Calculated properties

When an In<sub>2</sub>NSb(11-20) slab (R3m, rhombohedral) (5.8 Å film) is calculated with PBEsol, the γ<sub>surf</sub> is 0.4 J/m².
When a Co<sub>2</sub>AgCu(0 1 0) slab (Cm, monoclinic) (6.5 Å film) is calculated with PBEsol, the γ<sub>surf</sub> is 1.9 J/m².
We ran PBEsol on the (11-20) surface of In2Ga3P5 (R3m) (5.9 Å film) and found that its γ<sub>surf</sub> is 0.8 J/m².
When an InGa<sub>2</sub>As<sub>2</sub>Sb(11-20) slab (P3m1, trigonal) (8.4 Å film) is calculated with LDA (remark: doubtful: it includes the strain energy of another functional's geometry), the γ<sub>surf</sub> is 0.6 J/m².
When a FePdNi(0 1 0) slab (Imm2, orthorhombic) (8.8 Å film) is calculated with LDA (remark: doubtful: it includes the strain energy of another functional's geometry), the γ<sub>surf</sub> is 2.7 J/m².
When a zirconium titanate(1 0 0) slab (I-4m2, tetragonal) (7.8 Å film) is calculated with rigid-ion Morse (force field), the γ<sub>surf</sub> is 1.8 J/m².
When a CoCuAl<sub>2</sub>(1 1 0) slab (P4/mmm, tetragonal) (6.1 Å film) is calculated with r2SCAN (remark: doubtful: it includes the strain energy of another functional's geometry), the γ<sub>surf</sub> is 1.9 J/m².
We ran PBEsol on a Ge<sub>2</sub>BiSbTe<sub>5</sub>(0 1 0) slab (Cm, monoclinic) (12.1 Å film) and found that its γ<sub>surf</sub> is 0.2 J/m².
We ran r2SCAN on a rock-salt hafnium nitride(0 0 1) slab (Fm-3m, cubic) (13.6 Å film) (remark: doubtful: it includes the strain energy of another functional's geometry) and found that its γ<sub>surf</sub> is 1.6 J/m².
When the (010) surface of Ge2STe (Cm) (4.0 Å film) is calculated with PBEsol, the γ<sub>surf</sub> is 0.3 J/m².
We ran PET-OMat-S (machine-learned potential) on the (10-10) surface of IrCo3Ru2 (P-3m1) (9.1 Å film) and found that its γ<sub>surf</sub> is 2.4 J/m².
When a Pb<sub>2</sub>SeTe(11-20) slab (R-3m, rhombohedral) (4.5 Å film) is calculated with PBE, the γ<sub>surf</sub> is 0.2 J/m².
When a Sc<sub>5</sub>AlN<sub>6</sub>(1 0 0) slab (C2/m, monoclinic) (13.4 Å film) is calculated with PBE, the γ<sub>surf</sub> is 1.0 J/m².
When a PtNi<sub>2</sub>(0 0 1) slab (Immm, orthorhombic) (11.6 Å film) is calculated with r2SCAN (remark: doubtful: it includes the strain energy of another functional's geometry), the γ<sub>surf</sub> is 2.2 J/m².
When a fluorite-type barium chloride(1 1 1) slab (12.8 Å film) is calculated with LDA (remark: doubtful: it includes the strain energy of another functional's geometry), the γ<sub>surf</sub> is 0.3 J/m².
We ran PBEsol on a W<sub>6</sub>Mo(1 1 0) slab (C2/m, monoclinic) (4.3 Å film) and found that its γ<sub>surf</sub> is 3.6 J/m².
We ran PET-MAD-S 1.6 (machine-learned potential) on a Heusler LiAg<sub>2</sub>Sn(1 1 0) slab (6.9 Å film) and found that its γ<sub>surf</sub> is 0.7 J/m².
When a Ga<sub>4</sub>AlP<sub>5</sub>(1 0 0) slab (Imm2, orthorhombic) (3.9 Å film) is calculated with PET-MAD-S 1.6 (machine-learned potential), the γ<sub>surf</sub> is 0.7 J/m².
We ran PBEsol on a CoNiCdGe(1 1 0) slab (P4mm, tetragonal) (8.0 Å film) and found that its γ<sub>surf</sub> is 1.3 J/m².
We ran PET-MAD-S 1.6 (machine-learned potential) on an Al<sub>5</sub>PAs<sub>3</sub>Sb(11-20) slab (R3m, rhombohedral) (6.0 Å film) and found that its γ<sub>surf</sub> is 0.8 J/m².
When the (11-20) surface of Cd2SSe (P3m1) (8.4 Å film) is calculated with rVV10 (remark: doubtful: it includes the strain energy of another functional's geometry), the γ<sub>surf</sub> is 0.4 J/m².
When a WSiGe(0 1 0) slab (Cmmm, orthorhombic) (4.0 Å film) is calculated with PET-OMAD-S (machine-learned potential), the γ<sub>surf</sub> is 2.0 J/m².
We ran PBE on a GaAl<sub>2</sub>N<sub>3</sub>(11-20) slab (P3m1, trigonal) (9.4 Å film) (remark: doubtful: it includes the strain energy of another functional's geometry) and found that its γ<sub>surf</sub> is 2.1 J/m².
When a HfPdBi(1 1 0) slab (I4mm, tetragonal) (9.6 Å film) is calculated with PBE, the γ<sub>surf</sub> is 1.0 J/m².
When a L12 PtCu<sub>3</sub>(1 1 1) slab (4.3 Å film) is calculated with PBE, the γ<sub>surf</sub> is 1.4 J/m².
We ran r2SCAN on a Li<sub>4</sub>NiPdAs<sub>4</sub>(1 0 0) slab (C2/m, monoclinic) (12.6 Å film) (remark: doubtful: it includes the strain energy of another functional's geometry) and found that its γ<sub>surf</sub> is 0.3 J/m².
When a Co<sub>3</sub>Cu<sub>2</sub>(0 0 1) slab (C2/m, monoclinic) (3.9 Å film) is calculated with PBEsol, the γ<sub>surf</sub> is 2.4 J/m².
We ran PBE+D3(BJ) on a MgZn<sub>3</sub>S<sub>4</sub>(1 0 0) slab (Pmn2<sub>1</sub>, orthorhombic) (9.6 Å film) (remark: doubtful: it includes the strain energy of another functional's geometry) and found that its γ<sub>surf</sub> is 0.7 J/m².
When the (11-20) surface of ZrNbN2 (P-6m2) (9.2 Å film) is calculated with optB88-vdW (remark: doubtful: it includes the strain energy of another functional's geometry), the γ<sub>surf</sub> is 2.7 J/m².
We ran PBEsol on an AgTlSe(0 1 0) slab (Pnma, orthorhombic) (11.5 Å film) and found that its γ<sub>surf</sub> is 0.3 J/m².
We ran PET-MAD-S 1.6 (machine-learned potential) on a Hf<sub>2</sub>ZrMoPb<sub>2</sub>(0 0 1) slab (Immm, orthorhombic) (15.1 Å film) and found that its γ<sub>surf</sub> is 0.7 J/m².
We ran SevenNet-0 (machine-learned potential) on a silica(0 1 0) slab (Pna2<sub>1</sub>, orthorhombic) (7.1 Å film) and found that its γ<sub>surf</sub> is 1.9 J/m². In experiments on SiO2 (phase not stated), the mean surface energy is 0.3 J/m².